Computed values

According to transition-state theory on r²SCAN+rVV10, the reaction aniline → C6H6N* + H* (by C-H scission) on bare (110) face of NiAl (0.92 nm² periodic slab, gas held at 10 Pa) (remark: this method missed its lab check on sticking probabilities; with estimated vibrations) has a log10 of the prefactor of the reaction from the adsorbed state in s⁻¹ at 250 °C of 12.6 and a log10 of the surface reaction rate constant relative to the adsorbed state, k in s⁻¹, T = 250 °C of 2.9.
According to r²SCAN on HSE06 geometries, the Al_Si–V_Si pair in Si (defect charge 0, spin quantum number 1/2, local symmetry approx. C2h) (remark: sensitive to the k-mesh) has a net unpaired spin on all aluminum atoms combined of 0.00 electrons and a net unpaired spin on all silicon atoms combined of 1.00 electrons.
At the HSE06 on r²SCAN geometries level, an O atom (bonded to 1 In and 2 Ga; 2.73 Å from the defect) at an O vacancy (charge +2; the missing O was bonded to 3 In; nearest metals In at 2.2 Å, In at 2.3 Å, In at 2.4 Å, Zn at 2.8 Å and Ga at 3.4 Å) in non-crystalline InGaZnO4 formed by cooling at 3 kelvin per picosecond (remark: such values missed their lab check; a learned potential made the glass; includes a lasting rearrangement of the glass) shows an electric quadrupole coupling constant C_Q of the O-17 nucleus of 6.48 MHz.
At the rev-vdW-DF2 level, the reaction H2O* + O* → 2 OH* on Mo/Si-terminated tetragonal MoSi2(110) (remark: not checked against measurements) shows an energy of reaction with all species adsorbed separately of 0.01 eV.
At the r²SCAN level, zinc blende ZnO with Ti on 2.08% of the cation sites and compensating vacancies on 2.08% of the cation sites (stress-free, one quasi-random Zn46TiO48 cell) (remark: not checked against measurements) shows a unit-cell parameter a of 4.556 Å.
According to optB88-vdW//rev-vdW-DF2, NH3* dissociation to NH2* + H* on C6H6/Mo(110) with 1.7 C6H6 species/nm² (surface cell area 1.75 nm²) (remark: not checked against measurements) has an energy of reaction with all species adsorbed separately of -1.01 eV.
According to optB88-vdW//rev-vdW-DF2, the reaction AlH3Cl* → AlH3* + Cl* on Al-terminated Al3Ta(110) (remark: the same calculation in rev-vdW-DF2 missed its lab check) has a forward barrier E_a,fwd, referenced to the adsorbed reactant of 0.11 eV.
According to scalar-relativistic r²SCAN, the isolated neutral Xe–Ba diatomic system (lowest-energy electronic solution found) has an ε_HOMO(R = 0.35 Å) of -3.87 eV, an ε_HOMO(R = 0.4 Å) of -4.26 eV, an ε_HOMO(R = 0.45 Å) of -5.73 eV, an ε_HOMO(R = 0.5 Å) of -7.70 eV, an ε_HOMO(R = 0.6 Å) of -5.54 eV and an ε_HOMO(R = 0.7 Å) of -4.39 eV.
At the r²SCAN level, the recoil ejection of OH from the surface of α-quartz SiO2(0001) with 9.7 geminal silanols per nm² (OH recoiling as a unit along the outward normal, bound to the surface by 1 O–Si bond, its O initially 0.01 Å below the uppermost atom, 1.44 nm² supercell at 0 K) (remark: not checked against measurements) shows a frozen-fragment dissociation energy for loss of neutral OH of 6.36 eV.
At the optB88-vdW//rev-vdW-DF2 level, an IrSi(001) slab (space group Pnma, #62) (outer planes as cut: Ir/Ir/Si/Si at depths of 0.0/0.6/1.4/2.3 Å, axes: 5.6 × 3.3 × 6.3 Å) (remark: not checked against measurements) shows a surface energy γ (at mid-range chemical potentials) of 2.75 J/m2.
According to RPBE//PBE0-D3(BJ), the gas-phase reaction AlFI2 → AlI2 + F (remark: not checked against measurements) has a heat of reaction, ΔH, at 298 K of 587.4 kJ mol⁻¹.
At the PBEsol (partly with r²SCAN force constants) + T-matrix and Boltzmann transport level, the point defect C_Hf in m-HfO2 (charge state 0, off-center C resembling a vacancy-interstitial pair, defect density 1e20 cm⁻³, directional average) (remark: the same calculation in r2SCAN missed its lab check; the host's anharmonic force constants fit less well than usual) shows a lattice thermal conductivity at 300 K with defect scattering from the mass difference only of 12.2 W/m-K and a κ_lat at 300 K with the defect modeled as a pure force-constant perturbation of 8.99 W/m-K.
According to ωB97M-V//r²SCAN+rVV10 with a CCSD(T) cluster correction, the reaction SiH3* → SiH2* + H* (decomposition of an adsorbed fragment; the group's H moves to a surface Si atom that is two bonds from its site) at two neighbouring atoms of a step's edge (Si-SiH3 and bare Si) on bilayer-stepped 4H-SiC(000-1), otherwise H-saturated (2.62 nm² surface cell) (remark: not checked against measurements) has a reaction energy of -0.12 eV.
At the optB88-vdW on rev-vdW-DF2 geometries level, an ordered monolayer of the alkyne C6H10 (R-C≡CH → RCC* + ½ H2, R = butyl) on Co(0001) (clean surface) (1-molecule cell, 3.81 molecules/nm²) (remark: not checked against measurements) shows an energy of reaction per attached molecule starting from the unfunctionalised substrate and the gas (negative if downhill) of -2.24 eV.
According to HSE06, hydrogen interstitial defect in amorphous In-Ga-Zn oxide of metal composition In:Ga:Zn = 1:3:2 (averaged over sites) (remark: a learned potential made the glass; not checked against measurements; in r2SCAN it would probably ionise first at some sites) has a lowest saddle-point energy relative to the initial site for one H hop between metals, q = -1 of 0.78 eV.
At the r²SCAN+rVV10 level, one NO molecule in a-C:H network whose H atomic fraction is 36% (represented by C96H54) (guest in the most stable position of one cell, its centre 2.57 Å from the nearest atom of the empty glass, nearest guest–host pair O–H at 2.45 Å) (remark: not checked against measurements; the glass is a bond-switching model; the search can miss sites where the gas takes an electron or reacts) shows a dissolution energy (referenced to the free gas, negative if favorable) of -0.47 eV and a zero-point energy correction to the solution energy of 0.02 eV.
According to HSE06, a Ga dangling bond (backed by three N) with added Cl near the interface of Al2O3 on Al0.25Ga0.75N(0001) (0.8 Å from the Al2O3/Ga-face Al0.25Ga0.75N(0001) interface (interface 1), on the Al0.25Ga0.75N side) (remark: one site in one model; the site was built around H, so may be tight; a lower structure may be missing; not checked against measurements) has an E_b(Cl) at constant q = +1 (vs. free Cl atom, E_b > 0 means bound) of 0.04 eV, an E_b(Cl) at constant q = 0 (vs. free Cl atom, E_b > 0 means bound) of 2.91 eV, a Cl removal energy referenced to the free atom at E_F = (E_c + E_v)/2 of Al0.25Ga0.75N (positive if bound) of 1.77 eV and an energy cost of removing the bound Cl as a free atom with E_F at the conduction band edge of Al0.25Ga0.75N of 2.62 eV.
According to PBE0-D3(BJ), the gas-phase reaction AsH2(NMe2) → AsH3 + MeN=CH2 (remark: not checked against measurements) has a ΔrH(298 K) of 70.7 kJ mol⁻¹ and a ΔS of reaction at T = 298 K and p = 1 bar of 151 J/(mol K).
According to r²SCAN+rVV10, acetic acid adsorbed on TiN(111) covered by a complete O layer continuing the N sublattice, with H on one third of the O atoms (0.93 nm² supercell) has a change in the cell's dipole moment on adsorption (positive if its positive end points outward) of -0.01 e Å, a ΔΦ of 0.02 eV, a zero-point energy correction to the adsorption energy of 0.02 eV and an adsorption entropy ΔS_ads at 250 °C and 1 bar, harmonic approximation of -171 J/(mol K).
According to HSE06 on r²SCAN geometries, an extra Co atom in porous organosilicate glass (SiCOH) with two methyl groups to three Si (charge -1, Fermi level at the gap centre, ⟨lowest-energy site⟩ averaged over the simulation cells) (remark: not checked against measurements; the glass is a bond-switching model) has a solution energy relative to a free Co atom of 1.55 eV.
At the PBEsol ΔSCF on r²SCAN geometries level, the point defect Ge_Al in AlN (charge -1, atom: Ge with 3 N at 2.02 Å, part of the defect) (remark: such values missed their lab check) shows a Ge 2p core-level shift with respect to Ge_Al in the +1 charge state of -2.48 eV.
According to RPBE-D3//r²SCAN+rVV10, CO2 adsorbed on amorphous Si3N4 with 4.3 NH2 and 4.3 NH per nm² (coverage 0.86 per nm², reacted: CH2NO2 (with NH2 from the surface, on Si)) (remark: not checked against measurements; one small patch, and a learned potential made the glass; the surface is metastable, as it has a lower form; other products may be lower) has a ΔE_ads, reactive, from the gas phase (exothermic < 0) of -0.43 eV.
According to B2GP-PLYP-D3(BJ)//ωB97X-D3(BJ), the gas-phase dissociative ionization e⁻ + NiCl2(thf) → NiCl2 + THF⁺ + 2 e⁻ (thf: tetrahydrofuran) (remark: not checked against measurements) has a thermodynamic threshold energy at 0 K of 10.49 eV.
At the r²SCAN level, an O atom (bonded to 4 In; 3.72 Å from the defect) at an O vacancy (charge +2; the missing O was bonded to 3 In and 1 Ga; nearest metals In at 2.2 Å, Ga at 2.3 Å, In at 2.3 Å, In at 2.8 Å and Ga at 3.1 Å) in amorphous In-Ga oxide (In:Ga = 3:1) (remark: such values missed their lab check; a learned potential made the glass) shows an electric quadrupole coupling constant C_Q of the O-17 nucleus of -1.98 MHz and a η_Q of 0.55.